DFT results

Ru(0001), with a full layer of H in fcc hollows, surface Ru atom (bonded to H and 9 Ru, and to O of the adsorbate; level with the adsorbate-free surface's top heavy atom; one of 3 alike) beside adsorbed atomic O, coverage 0.99 per nm² / r²SCAN ΔSCF on r²SCAN+rVV10 geometries (remark: at best metastable, as a reacted form is lower; a bond of the surface opens) / EB(Ru 3d5/2) (EF = 0, calibrated to one experimental line): 280.07 eV / Ru 3d5/2 CLS relative to the substrate component: 0.07 eV / ΔBE_initial(Ru 3d5/2) vs. substrate peak: 0.16 eV / final-state term of ΔEB(Ru 3d5/2) relative to the substrate peak: -0.09 eV
clean RuAl(110), surface Ru atom (bonded to 6 Al and 4 Ru, and to Cl of the adsorbate; 0.1 Å above the adsorbate-free surface's top heavy atom; one of 3 alike) beside reacted GeCl4 (split into ClGe (on Ru) and 3 × Cl (on Al and Ru)), coverage = 1.00/nm2 / RPBE ΔSCF on r²SCAN+rVV10 geometries (remark: its lab check passed, but had no case like this; its calibration, in a metal, may not carry over; other products may be lower) / EB(Ru 3d5/2) (EF = 0, calibrated to one experimental line): 278.72 eV
amorphous SiO2 surface at a coverage of 4.1 Si-CH3 groups per nm², Ru atom (in O4Ru; bonded to 4 O) of reacted RuO4 (turned into CH3O4Ru (with CH3 from the slab, on Si)), coverage = 0.69/nm2 / PBEsol ΔSCF on r²SCAN+rVV10 geometries (remark: its lab check passed, but had no case like this; one small patch, and a learned potential made the glass; its calibration, in a metal, may not carry over; other products may be lower; less sure, as electrons probably drifted into a level that the hole pulls down; functionals disagree widely; less sure for a transition metal in a compound) / BE(Ru 3d5/2) relative to E_vac of the surface prior to adsorption (single-line experimental calibration): 290.58 eV
p(2×2)-O/Ir(111) (0.25 ML, fcc hollow), Ru atom (bonded to H and 10 C) of intact adsorbed Ru(EtCp)2, coverage = 0.98/nm2 / r²SCAN ΔSCF on r²SCAN+rVV10 geometries (remark: its lab check passed, but had no case like this; partly dissociated, with a bond stretched by over 18%; its calibration, in a metal, may not carry over; less sure for a transition metal in a compound) / EB(Ru 3d5/2) (EF = 0, calibrated to one experimental line): 280.69 eV